Computed values

isolated neutral He–Ti atom pair, unrestricted formalism, lowest electronic state obtained by scalar-relativistic r2SCAN -> ⟨S²⟩ at 2 Å 6.00, ⟨S²⟩ at 2.2 Å 6.00, ⟨S²⟩ at 2.4 Å 6.00
gas-phase dissociation GaCl(OiPr) → GaCl + OiPr by CCSD(T)//ωB97X-D3(BJ) (remark: not checked against measurements) -> 0 K bond dissociation energy 1.62 eV
Mo (No. 229), molybdenum divacancy by RPBE (remark: the same calculation in r2SCAN missed its lab check on diffusion in compounds, but not in pure metals) -> formation energy 5.49 eV
gaseous ZnCl(Me-amd), name: chloro(N,N'-dimethylacetamidinato)zinc by ωB97M-V without VV10//ωB97X-D3(BJ) -> electric dipole moment 5.60 D
amorphous InGaZnO4, O atom (neighbours In at 2.07 Å (which has 6 O), In at 2.12 Å (6 O), In at 2.21 Å (6 O)), defect-free, quenched sample 6, 1 eV broadening, energy scale calibrated to ZnO's measured peak by r2SCAN with half a core hole (remark: such values missed their lab check; a learned potential made the glass) -> oxygen K-edge XAS onset (0.25 Mb cross-section threshold) 531.13 eV, O K-edge XAS centroid (528–548 eV) 538.01 eV, O K-edge XANES peak energy (peak 1 of 2) 533.3 eV, O K-edge NEXAFS peak energy (2nd peak out of 2) 537.2 eV
β-Si3N4, complex of the O interstitial and C substituting for Si (O_i–C_Si), charge -2, C1 symmetry, local vibrational mode: the 2nd highest of 2 found about its light atoms by RPBE at r2SCAN's lattice (remark: further local modes may be missing; may lie within the host's longitudinal optical band) -> harmonic wavenumber ν̃ 1121 cm⁻¹
bcc Ta, substitutional Ti (Ti_Ta) by RPBE (remark: the same calculation in PBEsol missed its lab check) -> Ω_rel -1.0 Å^3, biaxial strain coefficient of the formation energy, (110) plane, tensile strain positive 12 meV/%, formation energy change per unit tensile strain under [100] uniaxial stress 3 meV/%
amorphous SiO2 surface carrying 4.1 × 10¹⁴ OH/cm², band of the O-H stretch of OH bonded to Si (one mode per cell) at the reacting site after the step O-H* + O-SiMe2(NMe2)* → (O)2SiMe2* + HNMe2 (earlier: SiMe2(NMe2)2 binds at O-H and loses NMe2 as HNMe2), 1.5 nm² surface cell by DFT (PBEsol) (remark: not checked against measurements; one small patch, and a learned potential made the glass; the product may have lower forms) -> out-of-plane IR intensity per cell 52 km/mol
one Cr atom on free-standing monolayer 1T-SnS2 with one S vacancy in the upper face, at the transition state for passing through by r2SCAN+rVV10 -> deformation energy, E_def, of the 2D sheet 2.98 eV
CdPt2Sr2 (No. 71), structure optimized with r2SCAN, axes chosen so that c > b > a by r2SCAN + spin-orbit coupling -> mean Fermi velocity vF 6.56 ×10⁵ m/s
Ru (No. 194), decohesion between adjacent (11-20) planes, cut across the 1.35 Å interlayer gap by RPBE on rescaled r2SCAN geometries (remark: not checked against measurements; may be of another magnetic state) -> relaxed work of separation W_sep in the 1×1 surface cell (both surfaces combined) 6.25 J/m2, sum of the unrelaxed surface energies of the two cleavage faces (γ1 + γ2) 6.40 J/m2, maximum traction under rigid separation (estimated at the r2SCAN peak-traction opening) 39.7 GPa
interstitially incorporated Si in amorphous WN, largest-void insertion with ionic relaxation, mean of the per-site values by RPBE on r2SCAN geometries (remark: not checked against measurements; a learned potential made the glass) -> solution energy with respect to elemental bulk Si 0.16 eV